| formula | space group | theory | result |
|---|---|---|---|
| YMgCo2Ge2 | P-3m1 | r2SCAN | Y 4d PDOS at EF (states/eV/Y atom) 0.57; Co 3d PDOS at EF (states/eV/Co atom) 0.76; Ge 4s PDOS at EF (states/eV/Ge atom) 0.017; Ge 4p PDOS at EF (states/eV/Ge atom) 0.31 |
| Mo3V2Ti3 | Immm | r2SCAN | Ti 3d PDOS at EF (states/eV/Ti atom) 1.21; V 3d PDOS at EF (states/eV/V atom) 1.41; Mo 4d PDOS at EF (states/eV/Mo atom) 0.82 |
| GaIr2BaAs | I4mm | r2SCAN | Ba 5d PDOS at EF (states/eV/Ba atom) 0.13; Ir 5d PDOS at EF (states/eV/Ir atom) 0.21; Ga 4s PDOS at EF (states/eV/Ga atom) 0.060; Ga 4p PDOS at EF (states/eV/Ga atom) 0.13; As 4s PDOS at EF (states/eV/As atom) 0.022; As 4p PDOS at EF (states/eV/As atom) 0.17 |
| TiGaCuSe3 | Cmcm | r2SCAN | Ga 4s PDOS at EF (states/eV/Ga atom) 0.005; Ga 4p PDOS at EF (states/eV/Ga atom) 0.008; Cu 3d PDOS at EF (states/eV/Cu atom) 0.024; Ti 3d PDOS at EF (states/eV/Ti atom) 0.30; Se 4p PDOS at EF (states/eV/Se atom) 0.030 |
| PdLaBaS3 | Cmcm | r²SCAN+rVV10 | Ba 5d PDOS at EF (states/eV/Ba atom) 0.11; La 5d PDOS at EF (states/eV/La atom) 0.22; La 4f PDOS at EF (states/eV/La atom) 0.10; Pd 4d PDOS at EF (states/eV/Pd atom) 1.72; S 3p PDOS at EF (states/eV/S atom) 0.67 |
| Ga2AuBa2 | C2/c | r2SCAN | Ba 5d PDOS at EF (states/eV/Ba atom) 0.51; Au 5d PDOS at EF (states/eV/Au atom) 0.055; Ga 4s PDOS at EF (states/eV/Ga atom) 0.023; Ga 4p PDOS at EF (states/eV/Ga atom) 0.40 |
| InPdNiTi | F-43m | r2SCAN | Ti 3d PDOS at EF (states/eV/Ti atom) 1.58; Ni 3d PDOS at EF (states/eV/Ni atom) 0.87; Pd 4d PDOS at EF (states/eV/Pd atom) 0.36; In 5s PDOS at EF (states/eV/In atom) 0.027; In 5p PDOS at EF (states/eV/In atom) 0.39 |
| CuLaC | C2/m | r2SCAN | La 5d PDOS at EF (states/eV/La atom) 0.91; La 4f PDOS at EF (states/eV/La atom) 0.10; Cu 3d PDOS at EF (states/eV/Cu atom) 0.077; C 2p PDOS at EF (states/eV/C atom) 0.21 |
| InCuSm | P-62m | r2SCAN | Sm 5d PDOS at EF (states/eV/Sm atom) 0.78; Cu 3d PDOS at EF (states/eV/Cu atom) 0.079; In 5s PDOS at EF (states/eV/In atom) 0.021; In 5p PDOS at EF (states/eV/In atom) 0.43 |
| ZnAmPO | R-3m | r2SCAN | Am 6d PDOS at EF (states/eV/Am atom) 0.078; Am 5f PDOS at EF (states/eV/Am atom) 1.13; Zn 3d PDOS at EF (states/eV/Zn atom) 0.007; P 3p PDOS at EF (states/eV/P atom) 0.13; O 2p PDOS at EF (states/eV/O atom) 0.11 |
| RhNbB3 | Cmcm | r2SCAN | Nb 4d PDOS at EF (states/eV/Nb atom) 0.50; Rh 4d PDOS at EF (states/eV/Rh atom) 0.38; B 2p PDOS at EF (states/eV/B atom) 0.077 |
| Pd3MgCa2 | R-3m | r2SCAN | Ca 3d PDOS at EF (states/eV/Ca atom) 0.24; Pd 4d PDOS at EF (states/eV/Pd atom) 0.10 |
| Mg6AgGa | I4/mmm | r2SCAN | Ag 4d PDOS at EF (states/eV/Ag atom) 0.041; Ga 4s PDOS at EF (states/eV/Ga atom) 0.066; Ga 4p PDOS at EF (states/eV/Ga atom) 0.46 |
| GaPt6W | P4/mmm | r2SCAN | W 5d PDOS at EF (states/eV/W atom) 1.67; Pt 5d PDOS at EF (states/eV/Pt atom) 0.40; Ga 4s PDOS at EF (states/eV/Ga atom) 0.025; Ga 4p PDOS at EF (states/eV/Ga atom) 0.32 |
| Ga5ZnAg | C2/c | r2SCAN | Ag 4d PDOS at EF (states/eV/Ag atom) 0.063; Zn 3d PDOS at EF (states/eV/Zn atom) 0.011; Ga 4s PDOS at EF (states/eV/Ga atom) 0.094; Ga 4p PDOS at EF (states/eV/Ga atom) 0.30 |
| Ag4PtY5 | P4/mmm | r2SCAN | Y 4d PDOS at EF (states/eV/Y atom) 0.77; Pt 5d PDOS at EF (states/eV/Pt atom) 0.22; Ag 4d PDOS at EF (states/eV/Ag atom) 0.061 |
| Hg2Sr | P6/mmm | r2SCAN | Sr 4d PDOS at EF (states/eV/Sr atom) 0.74; Hg 5d PDOS at EF (states/eV/Hg atom) 0.009 |
| Zn2Rh4CoTi | P4/mmm | r2SCAN | Ti 3d PDOS at EF (states/eV/Ti atom) 0.26; Co 3d PDOS at EF (states/eV/Co atom) 1.46; Rh 4d PDOS at EF (states/eV/Rh atom) 0.72; Zn 3d PDOS at EF (states/eV/Zn atom) 0.011 |
| Al3Ag4MgBa2 | P-4m2 | r2SCAN | Ba 5d PDOS at EF (states/eV/Ba atom) 1.02; Ag 4d PDOS at EF (states/eV/Ag atom) 0.079; Al 3p PDOS at EF (states/eV/Al atom) 1.24 |
| PtIrMgSc | F-43m | r2SCAN | Sc 3d PDOS at EF (states/eV/Sc atom) 0.24; Ir 5d PDOS at EF (states/eV/Ir atom) 0.19; Pt 5d PDOS at EF (states/eV/Pt atom) 0.22 |
| PbRhSr | C2/m | r2SCAN | Sr 4d PDOS at EF (states/eV/Sr atom) 0.20; Rh 4d PDOS at EF (states/eV/Rh atom) 0.60; Pb 6s PDOS at EF (states/eV/Pb atom) 0.030; Pb 6p PDOS at EF (states/eV/Pb atom) 0.42 |
| La3IrSn3Ge2 | P-62m | r2SCAN | Ge 4p PDOS at EF (states/eV/Ge atom) 0.37 |
| Ru3Sc3Ge2B | P-62m | r2SCAN | Sc 3d PDOS at EF (states/eV/Sc atom) 0.24; Ru 4d PDOS at EF (states/eV/Ru atom) 0.36; Ge 4s PDOS at EF (states/eV/Ge atom) 0.007; Ge 4p PDOS at EF (states/eV/Ge atom) 0.30; B 2p PDOS at EF (states/eV/B atom) 0.057 |
| BiCo6Y12 | Im-3 | r2SCAN | Y 4d PDOS at EF (states/eV/Y atom) 0.52; Co 3d PDOS at EF (states/eV/Co atom) 0.35; Bi 6s PDOS at EF (states/eV/Bi atom) 0.007; Bi 6p PDOS at EF (states/eV/Bi atom) 0.097 |
| Au3Sr | Pmmm | r2SCAN | Sr 4d PDOS at EF (states/eV/Sr atom) 0.24; Au 5d PDOS at EF (states/eV/Au atom) 0.046 |
| SnZnIr2 | I4/mmm | r2SCAN | Ir 5d PDOS at EF (states/eV/Ir atom) 0.32; Zn 3d PDOS at EF (states/eV/Zn atom) 0.011; Sn 5s PDOS at EF (states/eV/Sn atom) 0.029; Sn 5p PDOS at EF (states/eV/Sn atom) 0.15 |
| Sr2Zn3Al | Fmmm | r2SCAN | Sr 4d PDOS at EF (states/eV/Sr atom) 0.82; Zn 3d PDOS at EF (states/eV/Zn atom) 0.008; Al 3p PDOS at EF (states/eV/Al atom) 0.93 |
| ScMn2Sr3O9 | P-3m1 | r²SCAN+U | Sr 4d PDOS at EF (states/eV/Sr atom) 0.027; Mn 3d PDOS at EF (states/eV/Mn atom) 0.004; Sc 3d PDOS at EF (states/eV/Sc atom) 0.004; O 2p PDOS at EF (states/eV/O atom) 0.38 |
| Ba2AuGa7 | P-4m2 | r2SCAN | Ba 5d PDOS at EF (states/eV/Ba atom) 0.38; Au 5d PDOS at EF (states/eV/Au atom) 0.12; Ga 4s PDOS at EF (states/eV/Ga atom) 0.047; Ga 4p PDOS at EF (states/eV/Ga atom) 0.30 |
| CoTi6Se2 | P-62m | r2SCAN | Ti 3d PDOS at EF (states/eV/Ti atom) 0.77; Co 3d PDOS at EF (states/eV/Co atom) 0.52; Se 4p PDOS at EF (states/eV/Se atom) 0.028 |
| Ga3InY4 | Pmm2 | r2SCAN | Y 4d PDOS at EF (states/eV/Y atom) 0.78; In 5s PDOS at EF (states/eV/In atom) 0.009; In 5p PDOS at EF (states/eV/In atom) 0.29; Ga 4s PDOS at EF (states/eV/Ga atom) 0.007; Ga 4p PDOS at EF (states/eV/Ga atom) 0.25 |
| AlHgSr | Imm2 | r2SCAN | Sr 4d PDOS at EF (states/eV/Sr atom) 0.55; Hg 5d PDOS at EF (states/eV/Hg atom) 0.015; Al 3p PDOS at EF (states/eV/Al atom) 0.32 |